## (2 1 0)-oriented Ho3TlN surface (No. 221)
r2SCAN meta-GGA results
work function: 3.4 eV